Simulation summary

## 2 F added to a regular As-As bond near the interface of Al₂O₃ on the As-terminated (001) face of In₀.₅Ga₀.₅As, d = 1.2 Å into In₀.₅Ga₀.₅As, interface 1: upper As-term. In₀.₅Ga₀.₅As(001)/Al₂O₃
r2SCAN results
remark: one site in one model; the passivant doesn't stay bonded at the defect; the defect moves or rebonds away from this site; includes a wider rearrangement of the stack; not checked against measurements
total binding energy with respect to 2 isolated F atoms (positive = stable), with the charge state held at 0: 10.01 eV
binding energy relative to 2 free F atoms (positive if bound), Fermi level at the VBM of In₀.₅Ga₀.₅As: 10.01 eV
E_bind (positive = bound) referenced to 2 F atoms in vacuum, EF = (E_VBM + E_CBM)/2 of In₀.₅Ga₀.₅As: 10.01 eV
binding energy vs. 2 free F atoms (bound if > 0), Fermi energy at the conduction-band minimum of In₀.₅Ga₀.₅As: 10.01 eV